DFT results

Calculations on the (100) surface of In5P4As (I-4) (9.3 Å film) with AM05 (remark: doubtful: it includes the strain energy of another functional's geometry) yield a surface energy of 0.8 J/m2.

With DFT-r2SCAN, we obtain for zinc substituting for germanium (4-fold site) in Al6Ge5 (R-3c) (site fraction 1/30) a lattice constant a of 11.48 Å, a lattice constant c of 11.62 Å, a mean distance from the doped site to its 4 nearest neighbours of 2.553 Å and a change in volume per atom of -0.001 %.

Calculations on a SrRhNiSb2(100) slab (P4/nmm) (slab thickness = 4.5 Å) with PBEsol+DMFT yield a largest lasting moment of a d shell in the paramagnet of 0.109 μB, a largest instantaneous moment of a d shell of 1.113 μB and a mass enhancement of the quasiparticles of 1.200.

With DFT-PBEsol, we obtain for Sc6CoNiIn4 (I4/mmm) an energy of formation of -0.5 eV/atom.

Calculations on a neutral Al vacancy (11-fold site) in TiPtAl5 (P4/mmm) (28-atom cell) with SCAN yield a density of states within about 0.4 eV of the Fermi level of 0.433 states/eV per atom.

With DFT-r2SCAN, we obtain for Hf5ZrFeAs2 (Amm2) a bulk modulus of 142 GPa.

Calculations on tungsten substituting for zirconium (next to 4 Hf, 4 Zn and 4 Zr) in HfZr4Zn3 (P4/mmm) (site fraction 1/16) with DFT (LDA) yield a density of states within about 0.4 eV of the Fermi level of 0.822 states/eV per atom.

With DFT-r2SCAN, we obtain for Cd substituting for Mg in Mg2TaPt3 (P4/mmm) (1 in 8) a density of states within about 0.4 eV of the Fermi level of 0.406 states/eV per atom.